Computed values

| crystal | space group | theory | result |
|---|---|---|---|
| Ni2Pt4Cu3 | #12 | DFT (r2SCAN) | μ0M 0.26 T; spin polarization at EF -43 % |
| Rb4CdPu3O12 | #229 | DFT (r2SCAN) | μ0M 0.22 T |